First-principles data

formula, system, theory, remark, core-level In 3d binding-energy shift (relative to its element's mean in the defect-free film) [eV]
"indium zinc oxide (amorphous, 2 In per 1 Zn)", "In atom (with a share of the trapped electrons; neighbours O at 2.13, 2.13 and 2.33 Å; H at 2.24 Å; nearest metal In at 2.73 Å; 1.71 Å from the defect) at an O vacancy holding one H (charge -1; as H on metal; the missing O was bonded to 3 In; nearest metals In at 1.7 Å, In at 2.3 Å, In at 2.5 Å, In at 3.0 Å and In at 3.0 Å)", r2SCAN ΔSCF, "not checked against measurements; a learned potential made the glass; the structure isn't a minimum in HSE06; it may ionize in a larger cell; metals trap two of the electrons, and in HSE06 such forms are almost never as stable as charge +1; without the cell's charged background, about 0.2 eV higher per unit of positive charge", -0.09